DFT results

crystal  symmetry  case  functional  remark  result
polar orthorhombic (Pca21) HfO2 with Si on 3.12% of the cation sites and uncompensated vacancies on 1.56% of the O sites  -  stress-free, one quasi-random Hf31SiO63 cell, uniform polarization reversal through the tetragonal structure  r²SCAN+rVV10  -  mean travel of the anions relative to the cations 0.543 Å; effective charge of an anion over its travel -1.93 e
carborundum (SiC)  F$\bar{4}$3m, cubic  P substituting for C at the (110) antiphase boundary, with an in-plane translation away from the ideal structure, q = +1  HSE06 on r²SCAN geometries  not checked against measurements; the reference site may not be converged  segregation energy (on the site nearest the fault plane, negative if bound) -1.397 eV
wurtzite BeO  P63mc  interstitial Cu  DD-RSH-CAM  a lower state may be missing; the carriers may be the host's own; a further charge may be stable; this method missed its lab check  lowest stable charge -1 e
single Mg atom inserted into an organosilicate glass network (SiCOH) with a 2:3 ratio of methyl groups to Si atoms  -  defect charge +2, ensemble average over cells  DD-PBE0 on r²SCAN geometries  not checked against measurements; the glass is a bond-switching model; a saddle is unconfirmed  barrier to migrate 10 Å from its lowest site 2.09 eV
the reaction SiHF3* → SiHF2* + F* on Si-terminated C49-TiSi2(021) (axes a < c < b)  -  -  RPBE//rev-vdW-DF2  not checked against measurements  reaction energy (each species adsorbed separately) 0.05 eV
wurtzite AlN  P63mc  As on Al's site, charge +1, spin 1/2, about Cs symmetry, nucleus: Al with 4 N at 1.87 to 1.91 Å, 1.91 Å from the atom with the most spin  r²SCAN on HSE06 geometries  this charge is never the stable one  quadrupole coupling eQVzz/h of ²⁷Al 4.28 MHz; net spin on the atom (in its Voronoi cell) 0.003 electrons
Hf(N(CH$_3$)$_2$)(NH$_3$)* on Hf/N-terminated HfN(100)  -  -  optB88-vdW//rev-vdW-DF2  the same calculation in rev-vdW-DF2 missed its lab check; the program warned about an electronic state  formation energy (against Hf(s), CH4(g), NH3(g) and H2(g)) 0.57 eV
InF$_3$(01$\bar{1}$2)  -  reaction In* + 3 F* + SiCl4(g) → In vacancy + InF2Cl(g) + SiFCl3(g) at a top In atom (originally bonded to 6 F), simulation cell with a 1.17 nm² cross-section parallel to the surface  RPBE//r²SCAN+rVV10  r2SCAN+rVV10 missed its lab check on which materials etch  overall reaction energy per atom removed 2.28 eV
the gas-phase dissociative ionization e⁻ + ZnEt2(NH3) → ZnEt2⁺ + NH3 + 2 e⁻  -  -  ωB97M-V//ωB97X-D3(BJ)  not checked against measurements  thermochemical threshold energy at 0 K 8.52 eV
bare Ir(111)  -  reaction F* + SiF3* → SiF4 (ligand's removal by a reducing agent's fragment; following SiF4 → SiF3* + F*; the grafted Si is bonded to one Ir of the surface), 1.02 nm² cell  RPBE//r²SCAN+rVV10  not checked against measurements  activation barrier 0.42 eV; reverse barrier (from the adsorbed products) 1.36 eV
Heusler AgAuZn$_2$  -  -  r²SCAN+SOC  not checked against measurements  product ρλ of resistivity and mean free path (constant mean free path) 8.68 ×10⁻¹⁶ Ω m²
bixbyite indium sesquioxide  -  In vacancy neighboring substitutional Ga on the In site, charge 0, spin 1/2, on the In site with 6 O at a mean 2.19 Å and the In site with 6 O at a mean 2.19 Å, about C1 symmetry, nucleus: Ga with 5 O at 1.88 to 2.12 Å, part of the defect, 3.3 Å from the atom with the most spin  r²SCAN on HSE06 geometries  -  quadrupole coupling eQVzz/h of ⁶⁹Ga -14.0 MHz; net spin on the atom (in its Voronoi cell) 0.000 electrons
hydroxylated m-ZrO$_2$($\bar{1}$11), bridging OH coverage 4.5 nm⁻²  -  inhibitor layer of butanal (bound by butanal + H* → C4H9O*), cell footprint 1.33 nm²  HSE06-D3(BJ)//r²SCAN+rVV10  r2SCAN+rVV10 missed its lab check on layers' densities and losses  saturation coverage (until sites run out or further molecules gain over 0.5 eV less than the first) 3.0 molecules per nm²
RhCl3* + BH2* → RhCl2* + BH2Cl* on Rh(111)  -  -  optB88-vdW//rev-vdW-DF2  the same calculation in rev-vdW-DF2 missed its lab check  activation barrier from the separately adsorbed reactants 0.50 eV
amorphous SiO$_2$ after drying, with exposed, strained Si and a free OH coverage of 1.4 per nm²  -  AsH3 adsorbed, cell footprint 1.45 nm²  r²SCAN+rVV10  one patch of a glass that a learned potential made; the slab has a lower form  shortest distance from the molecule's As to the surface's Si 2.50 Å; net Bader charge of the adsorbed molecule 0.13 e
clean β-Si$_3$N$_4$(0001) surface  -  surface Si atom (bonded to 3 N, and to Cl of the adsorbate; 0.3 Å below the adsorbate-free surface's top heavy atom; one of 3 alike) beside reacted AlCl3 (split into Al (on N) and 3 × Cl (on Si)), adsorption density 0.67 nm⁻²  HSE06 ΔSCF on r²SCAN+rVV10 geometries  its lab check passed, but had no case like this; the surface is metastable, as it has a lower form; other products may be lower  core-level Si 2p3/2 binding energy (from the vacuum level of the adsorbate-free surface, calibrated to one measured line) 107.78 eV; core-level Si 2p3/2 binding-energy shift (relative to the substrate's own line) 0.96 eV